Crystal  Space group  Theory  Result
potassium hexachlorotantalate(V)  C2/c, #15  HSE06  calculated band gap E_g 3.87 eV
AgAlLa2  Pmm2, #25  r2SCAN  unscreened free-electron (Drude) plasma energy 2.97 eV; smallest eigenvalue of the unscreened plasma frequency tensor 2.36 eV; lowest plasmon energy 11.49 eV; −ε′/ε″ (633 nm) 0.28; solar-weighted absorptance of an optically thick sample 38 %; visible light transmittance of a 10 nm film 23 %